Simulation summary

[DFT (PBE)] HfWO5 in Pm, +3% biaxial strain in the (100) plane: V/N = 14.6 Å^3/atom